Computed values

Crystal & Space group & Functional & Result \\
\hline
AuTi2N & No. 63 & r2SCAN & Ti 3d electron count per atom (filled states) 2.7; mean energy of the filled titanium 3d states measured from the Fermi level -2.63 eV; Au 5d electron count per atom (filled states) 9.6; mean energy of the filled gold 5d states measured from the Fermi level -5.05 eV; N 2p electron count per atom (filled states) 4.1; mean energy of the filled nitrogen 2p states measured from the Fermi level -5.56 eV \\
Mg4La & No. 71 & r2SCAN & La 5d electron count per atom (filled states) 3.1; mean energy of the filled lanthanum 5d states measured from the Fermi level -1.32 eV; La 4f electron count per atom (filled states) 0.1; mean energy of the filled lanthanum 4f states measured from the Fermi level -0.71 eV \\
VCrF5 & No. 15 & r2SCAN+U & Cr 3d electron count per atom (filled states) 4.2; mean energy of the filled chromium 3d states measured from the valence band edge -1.51 eV; V 3d electron count per atom (filled states) 2.9; mean energy of the filled vanadium 3d states measured from the valence band edge -3.57 eV; F 2p electron count per atom (filled states) 5.6; mean energy of the filled fluorine 2p states measured from the valence band edge -6.20 eV \\
Cs3Ag2NpBr9 & P-3m1 & r2SCAN+U & Cs 5p electron count per atom (filled states) 6.0; mean energy of the filled cesium 5p states measured from the valence band edge -7.92 eV; Ag 4d electron count per atom (filled states) 9.9; mean energy of the filled silver 4d states measured from the valence band edge -2.56 eV; Np 6d electron count per atom (filled states) 2.2; Np 5f electron count per atom (filled states) 3.9 \\
FeMgTeO6 & No. 149 & r2SCAN+U & Fe 3d electron count per atom (filled states) 5.6; mean energy of the filled iron 3d states measured from the valence band edge -5.75 eV; Te 5s electron count per atom (filled states) 0.7; mean energy of the filled tellurium 5s states measured from the valence band edge -9.63 eV; Te 5p electron count per atom (filled states) 1.2; mean energy of the filled tellurium 5p states measured from the valence band edge -5.61 eV \\
InRh4Nb3 & No. 51 & r2SCAN & Nb 4d electron count per atom (filled states) 4.1; mean energy of the filled niobium 4d states measured from the Fermi level -2.69 eV; Rh 4d electron count per atom (filled states) 8.2; mean energy of the filled rhodium 4d states measured from the Fermi level -3.03 eV; In 5s electron count per atom (filled states) 1.1; mean energy of the filled indium 5s states measured from the Fermi level -7.00 eV \\
GaScY2 & No. 123 & r2SCAN & Ga 4p electron count per atom (filled states) 2.3; mean energy of the filled gallium 4p states measured from the Fermi level -1.82 eV \\
ZnMgSeS & No. 156 & r2SCAN & Zn 3d electron count per atom (filled states) 10; mean energy of the filled zinc 3d states measured from the valence band edge -6.05 eV; Se 4p electron count per atom (filled states) 5.3; mean energy of the filled selenium 4p states measured from the valence band edge -2.02 eV; S 3p electron count per atom (filled states) 5.4; mean energy of the filled sulfur 3p states measured from the valence band edge -2.35 eV \\
Ga4AgBa2Ge3 & No. 115 & r2SCAN & Ba 5p electron count per atom (filled states) 5.9; mean energy of the filled barium 5p states measured from the Fermi level -13.95 eV; Ag 4d electron count per atom (filled states) 9.8; mean energy of the filled silver 4d states measured from the Fermi level -5.13 eV; Ga 4s electron count per atom (filled states) 1.3; mean energy of the filled gallium 4s states measured from the Fermi level -6.29 eV \\
GaZn2CoSr & No. 123 & r2SCAN & Ga 4p electron count per atom (filled states) 2.9; mean energy of the filled gallium 4p states measured from the Fermi level -2.65 eV \\
SnNi6As & No. 123 & r2SCAN & Ni 3d electron count per atom (filled states) 8.9; mean energy of the filled nickel 3d states measured from the Fermi level -2.08 eV; Sn 5s electron count per atom (filled states) 1.5; mean energy of the filled tin 5s states measured from the Fermi level -8.93 eV; Sn 5p electron count per atom (filled states) 2.9; mean energy of the filled tin 5p states measured from the Fermi level -4.87 eV \\
FeBa2Te3 & No. 62 & r2SCAN+rVV10 & Te 5p electron count per atom (filled states) 5.2; mean energy of the filled tellurium 5p states measured from the valence band edge -2.30 eV \\
Y8RhGe3Te4 & R-3m & r2SCAN+rVV10 & Ge 4p electron count per atom (filled states) 3.3; mean energy of the filled germanium 4p states measured from the Fermi level -1.69 eV; Te 5s electron count per atom (filled states) 1.7; mean energy of the filled tellurium 5s states measured from the Fermi level -12.04 eV; Te 5p electron count per atom (filled states) 4.6; mean energy of the filled tellurium 5p states measured from the Fermi level -3.68 eV \\
MnPd2As & Fm-3m & r2SCAN & Mn 3d electron count per atom (filled states) 5.4; mean energy of the filled manganese 3d states measured from the Fermi level -3.40 eV; Pd 4d electron count per atom (filled states) 9.3; mean energy of the filled palladium 4d states measured from the Fermi level -3.28 eV; As 4s electron count per atom (filled states) 1.7; mean energy of the filled arsenic 4s states measured from the Fermi level -11.41 eV \\
TiPb4O6 & No. 9 & r2SCAN & Pb 6s electron count per atom (filled states) 1.8; mean energy of the filled lead 6s states measured from the valence band edge -5.81 eV; Pb 6p electron count per atom (filled states) 1.1; mean energy of the filled lead 6p states measured from the valence band edge -2.71 eV; Ti 3d electron count per atom (filled states) 2.1; mean energy of the filled titanium 3d states measured from the valence band edge -3.00 eV \\
KAsP2S6 & No. 4 & r2SCAN+rVV10 & S 3p electron count per atom (filled states) 4.5; mean energy of the filled sulfur 3p states measured from the valence band edge -2.15 eV \\